DFT results

Formula	Case	Theory	Remark	log10 of the reactive sticking coefficient at 300 °C, neglecting site blocking by the layer
surface reaction NH3_ads → NH2_ads + H_ads on Rh(111) with 11.9 × 10¹⁴ cm⁻² of preadsorbed F	1.01 nm² surface supercell	harmonic transition-state theory on rev-vdW-DF2	this method missed its lab check on clean surfaces' barriers; any barrier to entering the layer is left out	-5.9